Simulation summary

* Zr₂CrTi₂Mn (Cmcm): TM (remark: doubtful: it includes the strain energy of another functional's geometry) formation energy 0.0 eV per atom